Computed values

Q: What does DFT-PBEsol give for CuNaSe [Cmme] (-2% biaxial strain in the (001) plane)?
A: The lattice constant a is 6.710 Å, the b-axis length is 8.369 Å, the lattice parameter c is 5.195 Å, the ρ is 3.769 g/cc, the mean nearest-neighbour distance is 2.464 Å and the smallest first-neighbour distance of copper is 2.247 Å.

Task: estimate the DFT-r2SCAN result for CdPb$_{2}$H$_{6}$ [I4/mmm].
Answer: ρ 7.721 g/cc, mean nearest-neighbour distance 2.108 Å, lattice constant a 4.291 Å, lattice parameter c 12.45 Å and mean distance d$_{avg}$ of the 4 nearest atoms from the Pb site 2.293 Å